According to r²SCAN, PtHgIn (space group F-43m) has a ΔHf of -0.31 eV/atom.
According to r2SCAN+rVV10, In3IBr2 (space group #63) has a ΔHf of -0.66 eV/atom.
According to r²SCAN, Cs2CdP2O7 (space group #15) has a ΔHf of -2.30 eV/atom.
At the r²SCAN level, PdBi (space group #198) shows a ΔHf of -0.13 eV/atom.
According to r2SCAN+rVV10, Li7F (space group #166) has a ΔHf of -0.77 eV/atom.
At the GGA-PBEsol level, TcRh2 (space group #187) shows a ΔHf of -0.12 eV/atom.
According to GGA-PBEsol, YBiTe (space group P4/nmm) has a ΔHf of -1.07 eV/atom.
At the r²SCAN level, ScMnB2 (space group #62) (non-spin-polarized) shows a ΔHf of -0.57 eV/atom.
According to r2SCAN+rVV10, Te2SeO7 (space group #31) has a ΔHf of -0.94 eV/atom.
According to rev-vdW-DF2, LiMgN (space group #129) has a ΔHf of -0.59 eV/atom.
According to r2SCAN+rVV10, Ba2CuS2Cl2 (space group I4/mmm) has a ΔHf of -2.05 eV/atom.
According to r²SCAN, hexagonal LaCl3 has a ΔHf of -2.79 eV/atom. In the lab, LaCl3 (P63/m) shows a formation enthalpy of -253.1 kcal/mol (298 K).